According to r2SCAN, 6H-Ba3LuRu2O9 has an electric field gradient V_zz at Lu of 2.71 ×10²¹ V/m², a η of the EFG at Lu of 0.00, a magnitude of the Lu quadrupole coupling constant of 229 MHz, a highest ν_NQR(Lu) of 49.0 MHz, an electric field gradient V_zz at Ru of -9.30 ×10²¹ V/m² and a η of the EFG at Ru of 0.00.
At the r2SCAN level, MnRhZn4 [Immm, no. 71] shows an electric field gradient V_zz at Mn of -7.80 ×10²¹ V/m², a η of the EFG at Mn of 0.45, a magnitude of the Mn quadrupole coupling constant of 62.2 MHz, a highest ν_NQR(Mn) of 18.0 MHz, an electric field gradient V_zz at Rh of -3.58 ×10²¹ V/m² and a η of the EFG at Rh of 0.83.
According to r²SCAN+U, SrFe2F6 [C2/m, no. 12] has an electric field gradient V_zz at Sr of 6.70 ×10²¹ V/m², a η of the EFG at Sr of 0.59, a magnitude of the Sr quadrupole coupling constant of 49.4 MHz, a highest ν_NQR(Sr) of 8.00 MHz, an electric field gradient V_zz at Fe of 16.3 ×10²¹ V/m² and a η of the EFG at Fe of 0.01.
According to r2SCAN, CsRb2TiF7 [P4/mbm, no. 127] has an electric field gradient V_zz at Cs of -5.62 ×10²¹ V/m², a η of the EFG at Cs of 0.00, a magnitude of the Cs quadrupole coupling constant of 0.466 MHz, a highest ν_NQR(Cs) of 0.100 MHz, an electric field gradient V_zz at Rb of 0.94 ×10²¹ V/m² and a η of the EFG at Rb of 0.00.